Calculated properties

compound & space group & method & remark & energy of mixing ΔE_mix (reference states: MgZnSSe and SnZnSSe, both in space group P3m1) [meV/atom] \\
\hline
Mg2SnZn3S3Se3 & P31m, No. 157 & PBE+D3(BJ) & doubtful: the cell and its end members may not have kept one structure & 47.92 \\